formula, space group, system, theory, remark, result
gaseous Rh(cyclo[C(CH2CH2)CHCHCHCH])(chd), -, "chd: 1,3-cyclohexadiene", ωB97M-V//ωB97X-D3(BJ), -, multiplicity of the electronic ground state 2
CdPt₂Ca₂, "Immm, #71", "r2SCAN-relaxed structure, a < b < c", DFT (PBEsol), -, ρλ along the a axis at constant λ 11.5 ×10⁻¹⁶ Ω m²; b-axis ρ₀λ figure of merit in the constant-mean-free-path approximation 14.0 ×10⁻¹⁶ Ω m²; ρ₀λ product along c (constant mean free path approximation) 21.0 ×10⁻¹⁶ Ω m²; constant-mean-free-path ρλ (harmonic mean over the three principal axes) 14.6 ×10⁻¹⁶ Ω m²
2H polytype of MoS₂ (P63/mmc) with niobium replacing 12.5% of the molybdenum (2.3×10²¹ dopant atoms per cm³), -, "bulk layered compound, periodic impurities in the neutral charge state, lattice vectors from r2SCAN+rVV10 before doping, SOC off", HSE06 on r2SCAN+rVV10 geometries, not checked against measurements, doping-induced shift of the lowest level of the split conduction band edge 0.083 eV; lowest-sublevel spectral weight of the split conduction band minimum (CBM) 73 %; shift of the second-lowest split CBM level upon doping 0.175 eV; spectral weight of the second-lowest level formed by splitting of the conduction band edge E_c 18 %
"monoclinic ZrO₂, space group P21/c, with Lu on 12.5% and Nb on 12.5% of cation sites", -, "zero pressure, one Zr₂₄Lu₄Nb₄O₆₄ SQS", r2SCAN meta-GGA, -, mean static relative permittivity at constant strain 21.2; lowest principal clamped static permittivity ε^S 17.0; middle eigenvalue of the static dielectric tensor at fixed strain 22.3; maximum principal value of the clamped static dielectric tensor (constant strain) 24.4
free-standing (101) slab of tetragonal (P42/nmc) ZrO₂ with 5 cation layers, -, "lattice allowed to relax in the film plane, areas evaluated as cut, nothing adsorbed, axes of the 3.6 × 3.6 × 5.2 Å cell", r2SCAN on r2SCAN+rVV10 geometries, not checked against measurements, "surface energy per unit area (mean of both faces) 1.1 J/m2; ΔE_tot w.r.t. the bulk P21/c phase 399.4 meV per cation; relative energy of the parent bulk polymorph, referenced to bulk monoclinic P21/c 79.8 meV per cation; abs. face-to-face vacuum-level offset 0.00 eV"
clean (100) surface of TiN, -, "reaction RuO4 → RuO3* + O* at a full inhibitor layer of 1,2,4-triazole (bound by triazole → C2H2N3* + ½ H2; 5.6 per nm²), 1.78 nm² slab cell, gas phase at 10 Pa", transition-state theory on r2SCAN+rVV10, "not checked against measurements; from a constrained structure, not a true saddle; the top may be a constrained point on the way into the layer; with estimated vibrations", Arrhenius activation energy for reaction from the adsorbed state (250 °C) 1.06 eV; log10 of the prefactor of the reaction from the adsorbed state in s⁻¹ at 250 °C 12.0; decadic logarithm of the rate coefficient in s⁻¹ for reaction out of the adsorbed state at 250 °C 1.8; log10 of the rate constant of the reverse reaction in s⁻¹ at 250 °C -11.3; log10 of the reactive sticking coefficient at 250 °C -9.6
Ga₃Nb₂Hf₃, "P6₃/mcm, #193", after r2SCAN structural relaxation, HSE06 + Boltzmann transport with a constant mean free path, the same calculation in r2SCAN missed its lab check; a component's sign depends on the scattering that is assumed, "ordinary R_H (B ∥ a, B → 0, 295 K) -7.98 ×10⁻¹⁰ m³/C; weak-field ordinary Hall constant at 295 K for a c-axis field (positive if hole-like) -8.18 ×10⁻¹⁰ m³/C; direction-averaged ordinary low-field Hall coefficient R_H at 295 K (negative for electrons) -8.05 ×10⁻¹⁰ m³/C"
SiO₂/GaN (polar faces), -, Si atom (bonded to 3 O at 1.62 to 1.65 Å; 1.4 Å from the defect's centre; 4.0 Å into the amorphous SiO2 from the interface at the Ga face (0001) of GaN) at an O vacancy (charge 0; 3.6 Å into the amorphous SiO2 from the interface at the Ga face (0001) of GaN) in a stack, r2SCAN ΔSCF on HSE06 geometries, atoms' shifts narrowly missed their lab check; one small model of the interface; the frozen core made Si's shifts 12% too large in test molecules, Si 2p core-level shift relative to the same atom in the defect-free structure -0.97 eV
amorphous 4:1:1 indium-gallium-zinc oxide, -, "In atom (neighbours O at 2.13, 2.17, 2.18, 2.23, 2.24 and 2.30 Å; nearest metal In at 3.17 Å), melt-quench model no. 2, without defects", LAK ΔSCF on r2SCAN geometries, not checked against measurements; a learned potential made the glass, "E_B(In 3d) − ⟨E_B(In 3d, defect-free film)⟩ 0.05 eV"
the gas-phase dissociation AlCl2(NEt2) → AlCl(NEt2) + Cl, -, -, PBE0-D3(BJ)//ωB97X-D3(BJ), not checked against measurements, BDE at 0 K 4.96 eV
"(2×1)-reconstructed Si(100) surface with one Si–OH and one Si–H per dimer, all Si–OH on the same side of the row", -, "Hf atom (bonded to 4 O, and to O of the surface) of intact adsorbed Hf(OMe)4, surface concentration Γ = 0.85 nm⁻²", HSE06 ΔSCF on r2SCAN+rVV10 geometries, "its lab check passed, but had no case like this; its calibration, in a metal, may not carry over; less sure for a transition metal in a compound", Hf 4f7/2 XPS binding energy referred to the vacuum level of the surface before adsorption and calibrated to a single measured peak 20.99 eV
AlCu, "C2/m, #12", "off-center Cl_Cu, Cu site, Wyckoff position 4i, nearest neighbor Al at 2.49 Å, β = 125°", r2SCAN + defect scattering theory, not checked against measurements; a host atom left its site as it relaxed, "Δρ_0,avg/c in the dilute limit 21.4 μΩ cm per at.%; a-axis residual resistivity per atomic percent in the dilute limit 24.4 μΩ cm per at.%; Δρ_0,b/c in the dilute limit 17.9 μΩ cm per at.%; dilute-limit defect resistivity per at.% for current along c 19.7 μΩ cm per at.%"